Computed values

compound; system; method; remark; E_CBM - E(+/0) [eV]; E(+/0) - E_VBM [eV]
one N atom replacing one O atom in a-InGaZnO₄ at a reduced density of 4.75 g/cm³; in place of an O atom that had two Ga neighbors at 1.86 and 1.89 Å and one In neighbor at 2.23 Å; DD-PBE0; "a learned potential made the glass; not checked against measurements, and a related check on crystals missed; a single hole may be bound too weakly; one site in one model; includes a lasting rearrangement of the glass"; 1.40; 2.86